DFT results

W_Ga point defect close to the interface of amorphous Al2O3 on amorphous InGaZnO4, 0.5 Å into the amorphous InGaZnO4 from interface 1 / r2SCAN (remark: one site in one model; shallow levels aren't counted; includes a wider rearrangement of the stack) / equilibrium charge state over the entire bandgap of amorphous InGaZnO4: 3 e
O vacancy with added F near the amorphous SiO2/amorphous InGaZnO4 interface (model 2), 2.1 Å into the amorphous InGaZnO4 from interface 2 / HISS (remark: one site in one model; shallow levels aren't counted) / equilibrium charge state over the entire bandgap of amorphous InGaZnO4: 1 e
O vacancy decorated with 2 H atoms near the amorphous HfO2/amorphous InGaZnO4 interface, 5.7 Å into the amorphous HfO2 from interface 1 / HISS (remark: one site in one model; shallow levels aren't counted; the passivant doesn't stay bonded at the defect; includes a wider rearrangement of the stack) / equilibrium charge state over the entire bandgap of amorphous InGaZnO4: 4 e